Simulation summary

chromium platinum oxide (CrPtO2) (space group C2/m), biaxially strained by -2% in the (010) plane by DFT (PBEsol) -> lattice parameter a 4.737 angstrom, lattice parameter b 2.967 angstrom, c 6.177 angstrom, theoretical density 11.00 g/cm^3, mean nearest-neighbour (NN) spacing 1.943 angstrom, minimum first-shell coordination distance d_min of O 1.933 angstrom
Cd4SeTe3 (space group Pmm2), biaxially strained by -3% in the (100) plane by r2SCAN meta-GGA -> lattice parameter a 4.707 angstrom, lattice parameter b 8.865 angstrom, c 6.238 angstrom, theoretical density 5.814 g/cm^3, mean nearest-neighbour (NN) spacing 2.724 angstrom, minimum first-shell coordination distance d_min of Te 2.786 angstrom
LiMnAsO4 (space group I-4) by DFT (PBE) -> lattice parameter a 4.979 angstrom, c 7.952 angstrom, theoretical density 3.383 g/cm^3, mean nearest-neighbour (NN) spacing 1.819 angstrom, minimum first-shell coordination distance d_min of O 1.727 angstrom, longest O–neighbour distance in the first coordination sphere 1.727 angstrom
Na2TaNbO6 (space group P4/mmm), -3% biaxial strain in the (001) plane by DFT (PBE) -> lattice parameter a 3.856 angstrom, c 8.037 angstrom, theoretical density 5.778 g/cm^3, mean nearest-neighbour (NN) spacing 2.103 angstrom, minimum first-shell coordination distance d_min of Ta 1.928 angstrom, longest Ta–neighbour distance in the first coordination sphere 2.015 angstrom
Co5Cu (space group P-3m1), -1.6% biaxial strain in the (0001) plane by DFT (PBE) -> lattice parameter a 2.453 angstrom, c 12.44 angstrom, theoretical density 9.175 g/cm^3, mean nearest-neighbour (NN) spacing 2.453 angstrom, minimum first-shell coordination distance d_min of Cu 2.453 angstrom, longest Cu–neighbour distance in the first coordination sphere 2.578 angstrom
Ag2CuSn (space group Pm) by DFT (PBE) -> lattice parameter a 5.161 angstrom, lattice parameter b 4.668 angstrom, c 5.951 angstrom, theoretical density 9.223 g/cm^3, mean nearest-neighbour (NN) spacing 2.816 angstrom, lattice angle β of the conventional cell 91.51 deg
ZrTiO4 (space group P21/m), at 6 GPa by r2SCAN meta-GGA -> lattice parameter a 6.202 angstrom, lattice parameter b 3.637 angstrom, c 6.293 angstrom, theoretical density 5.297 g/cm^3, mean nearest-neighbour (NN) spacing 1.907 angstrom [measured: ZrTiO4 (orthorhombic, Pbcn) at ambient pressure: density 5.15 g/cm³ (theoretical density from unit cell)]
LiOH (space group P4/nmm) by PBE+D3(BJ) -> lattice parameter a 3.512 angstrom, c 4.094 angstrom, theoretical density 1.575 g/cm^3, mean nearest-neighbour (NN) spacing 1.294 angstrom [measured: a = 3.553, c = 4.348 Å, density 1.45 g/cm³ (298 K)]
yttrium nickel boride (Y3Ni13B2) (space group P6/mmm) by DFT (PBE) -> lattice parameter a 4.939 angstrom, c 10.88 angstrom [measured: a = 4.958 Å (298 K)]
TiNbRu4Al2 (space group P4/mmm), -2% biaxial strain in the (001) plane by r2SCAN meta-GGA -> lattice parameter a 4.230 angstrom, c 6.212 angstrom, theoretical density 8.949 g/cm^3, mean nearest-neighbour (NN) spacing 2.619 angstrom, minimum first-shell coordination distance d_min of Al 2.614 angstrom, longest Al–neighbour distance in the first coordination sphere 2.634 angstrom
Ga4N2PAs (space group Pm) by DFT (PBEsol) -> lattice parameter a 5.929 angstrom, lattice parameter b 3.526 angstrom, c 6.146 angstrom, theoretical density 5.335 g/cm^3, mean nearest-neighbour (NN) spacing 2.075 angstrom, lattice angle β of the conventional cell 90.03 deg
Ag-In compound Ag3In4 (space group I4/mmm), uniaxially strained by -1.5% along [001] by r2SCAN meta-GGA -> lattice parameter a 3.379 angstrom, c 26.90 angstrom, theoretical density 8.466 g/cm^3, mean nearest-neighbour (NN) spacing 3.003 angstrom, minimum first-shell coordination distance d_min of In 2.955 angstrom, longest In–neighbour distance in the first coordination sphere 3.379 angstrom
titanium molybdenum silicide (TiMoSi2) (space group Pmm2), biaxially strained by -1.5% in the (001) plane by r2SCAN meta-GGA -> lattice parameter a 3.070 angstrom, lattice parameter b 3.943 angstrom, c 4.745 angstrom, theoretical density 5.782 g/cm^3, mean nearest-neighbour (NN) spacing 2.586 angstrom, minimum first-shell coordination distance d_min of Mo 2.582 angstrom
W3MoSe4Te4 (space group Pmm2) by PBE+D3(BJ) -> lattice parameter a 3.389 angstrom, lattice parameter b 13.37 angstrom, c 5.855 angstrom, theoretical density 9.223 g/cm^3, mean nearest-neighbour (NN) spacing 2.593 angstrom
sodium nickel titanium fluoride (NaNiTiF6) (space group P321) by PBE+U -> lattice parameter a 9.088 angstrom, c 4.634 angstrom
Cd6Se5Te (space group Cm), biaxially strained by +1.5% in the (010) plane by r2SCAN meta-GGA -> lattice parameter a 23.14 angstrom, lattice parameter b 4.325 angstrom, c 7.279 angstrom, theoretical density 5.458 g/cm^3, mean nearest-neighbour (NN) spacing 2.684 angstrom, minimum first-shell coordination distance d_min of Cd 2.659 angstrom